First-principles data

Cu4In3GaO8 (P-3m1) / MS2 / theoretical band gap Eg: 0.41 eV